DFT results

When NOSn2Y6 [Fm-3m] is calculated with r²SCAN, the reflectance at 450 nm is 42 %, the reflectance at 550 nm is 20 %, the reflectance at 633 nm is 58 % and the reflectance at 650 nm is 61 %.
When Ba2S6Y3 [C2/m] is calculated with r2SCAN+rVV10, the reflectance at 450 nm is 16 %, the reflectance at 550 nm is 12 %, the reflectance at 633 nm is 10 % and the reflectance at 650 nm is 10 %.
We ran r²SCAN on NTi3V3 [Fd-3m] and found that its reflectance at 450 nm is 58 %, its reflectance at 550 nm is 60 %, its reflectance at 633 nm is 60 % and its reflectance at 650 nm is 59 %.
We ran r²SCAN on La2Ni4AgP3 [P-4m2] and found that its reflectance at 450 nm is 45 %, its reflectance at 550 nm is 46 %, its reflectance at 633 nm is 45 % and its reflectance at 650 nm is 45 %.
We ran r²SCAN on B2PdPt6Sr3 [R-3m] and found that its reflectance at 450 nm is 47 %, its reflectance at 550 nm is 53 %, its reflectance at 633 nm is 60 % and its reflectance at 650 nm is 61 %.
When BiNiY [P63mc] is calculated with r²SCAN, the reflectance at 450 nm is 44 %, the reflectance at 550 nm is 49 %, the reflectance at 633 nm is 53 % and the reflectance at 650 nm is 53 %.
We ran r²SCAN on Ca3Zn2 [P42/mnm] and found that its reflectance at 450 nm is 59 %, its reflectance at 550 nm is 73 %, its reflectance at 633 nm is 76 % and its reflectance at 650 nm is 76 %.
We ran r²SCAN on Mn4Co3Ni [P4/mmm] and found that its reflectance at 450 nm is 53 %, its reflectance at 550 nm is 47 %, its reflectance at 633 nm is 45 % and its reflectance at 650 nm is 45 %.